Computed values

tetragonal NdHO (P4/nmm) was studied in r2SCAN shifted to the HSE06 gap (remark: 4f levels left out), where its direct absorption edge (α = 1 μm⁻¹) equals 4.05 eV, its computed energy difference ΔE (absorption onset minus band gap) equals 1.05 eV, its direct absorption edge (α = 10 μm⁻¹) equals 4.48 eV, its direct absorption coefficient at 589 nm equals 0.00 per μm and its ideal solar conversion efficiency of a 0.5 micron thick PV cell without phonon-assisted absorption equals 0.0 %.